Simulation summary

Si, Al interstitial (Al_i), charge state +1 by HSE06 (partly with r²SCAN force constants) + T-matrix (remark: not checked against measurements; from a small supercell, whose images affect the defect strongly) → lowest-lying phonon scattering resonance frequency, phase-shift derived, sharp or broad 7.1 THz
Ga1 In1 O4 Zn1 (space group R3m), substitutional B impurity at the Ga site (B_Ga), ordered structure, neutral charge state by HSE06 (partly with r²SCAN force constants) + T-matrix (remark: not checked against measurements; the real, disordered material conducts heat much less well) → lowest-lying phonon scattering resonance frequency, phase-shift derived, sharp or broad 3.9 THz
m-HfO2, substitutional Co impurity at the Hf site (Co_Hf), -2 charge state with 3 unpaired e⁻ by PBEsol (partly with r²SCAN force constants) + T-matrix (remark: not checked against measurements; the defect's scattering is probably a little low; a charged defect's resonance can depend on the cell's size; leaves out scattering by the defect's spin or reorientation; the host's anharmonic force constants fit less well than usual) → lowest-lying phonon scattering resonance frequency, phase-shift derived, sharp or broad 4.2 THz
bixbyite In2O3, substitutional Co impurity at the In site (Co_In), S6 site of the In sublattice, no net charge by HSE06 (partly with r²SCAN force constants) + T-matrix (remark: not checked against measurements) → lowest-lying phonon scattering resonance frequency, phase-shift derived, sharp or broad 4.8 THz
β-Si3N4 (space group P63/m), Pt on Si's site, charge -4, Pt relaxed off the site by r²SCAN + T-matrix (remark: not checked against measurements; the defect's scattering is probably a little low; a charged defect's resonance can depend on the cell's size; this method makes the pure crystal's conductivity far too high) → lowest-lying phonon scattering resonance frequency, phase-shift derived, sharp or broad 2.3 THz
4H-silicon carbide, Mn dopant on a C site, 4H, C(k) site, q = +2, 3 unpaired electrons, off-center Mn resembling an interstitial-vacancy pair by PBEsol (partly with r²SCAN force constants) + T-matrix (remark: not checked against measurements; the defect's scattering is probably a little low; a charged defect's resonance can depend on the cell's size; leaves out scattering by the defect's spin or reorientation; from a small supercell, whose images affect the defect strongly) → lowest-lying phonon scattering resonance frequency, phase-shift derived, sharp or broad 3.5 THz